Formula & Case & Method & Remark & Result \\
\hline
amorphous In-Ga-Zn oxide (In:Ga:Zn = 3:1:1) & O atom (bonded to 3 In and 1 Zn; 2.51 Å from the defect) at interstitial H (charge -1; as H on metal; nearest metals In at 1.9 Å, In at 2.0 Å, Zn at 2.7 Å, Ga at 2.9 Å and In at 3.4 Å) & HSE06 on r2SCAN geometries & such values missed their lab check; a learned potential made the glass; usually not the lowest form at this charge & electric quadrupole coupling constant C_Q of the O-17 nucleus 1.07 MHz \\
alpha-quartz GeO2 & Li-on-Ge substitution (LiGe) & r2SCAN meta-GGA & - & nearest-neighbor Li-O distance (charge state +3) 2.01 Å; Li displacement from the ideal lattice site, charge state +3 2.44 Å; nearest-neighbor Li-O distance (charge state +2) 1.94 Å; Li displacement from the ideal lattice site, charge state +2 2.22 Å; nearest-neighbor Li-O distance (charge state +1) 1.89 Å; Li displacement from the ideal lattice site, charge state +1 1.99 Å \\
amorphous In-Ga-Zn oxide (In:Ga:Zn = 2:3:1) & In atom (bonded to 6 O at 2.04 to 2.63 Å), defect-free, quenched sample 4 & HSE06 on r2SCAN geometries & such values missed their lab check, which had only other elements; a learned potential made the glass & nuclear quadrupole interaction constant C_Q(¹¹⁵In) -246 MHz \\
third transition state in the aqueous cleavage of the Si-Si bond of Si(OSiH3)(SiH3)2-SiH3 (a cluster model of silicon under its native oxide) by HF2⁻ & 3 further explicit waters, etchant at 1 mol/L, associative path; at this point: 2 H transfers & ωB97M-V/SMD//B3LYP-D4 & - & q_IAO(central Si) 1.11 e; IAO-derived partial atomic charge on the Si being displaced -0.09 e \\